DFT results

[r2SCAN+rVV10] freestanding (101)-oriented HfO2 thin film 8 cation layers thick, cut from the ferroelectric orthorhombic Pca2_1 phase, c as polar axis, positive polar surface functionalized with OH⁻ and negative one with H⁺, areal density 1 per 36 Å² each (remark: not checked against measurements): surface stress along the 5.01 Å cell edge (tensile positive) = 0.45 N/m, surface stress f⊥ (perpendicular to the 5.01 Å cell edge, positive for tension) = 5.65 N/m, abs. shear surface stress (along the 5.01 Å cell axis) = 1.51 N/m